| compound | space group | case | theory | remark | lattice thermal conductivity at room temperature with defect scattering from the mass difference only [W/m·K] |
|---|---|---|---|---|---|
| 3C-SiC | No. 216 | Co-for-C substitution (CoC), charge +2, 1 unpaired electron, Co relaxed off the site, like an interstitial beside a vacancy, no free-carrier scattering, 1e20 defects/cm³ | PBEsol (partly with r²SCAN force constants) + T-matrix and Boltzmann transport | the same calculation in r2SCAN missed its lab check on dopants that give free carriers; leaves out scattering by the defect's spin or reorientation; may not be converged in the phonon mesh; from a small supercell, whose images affect the defect strongly; the force constants are rough; sensitive to a small gap between the defect's levels | 249 |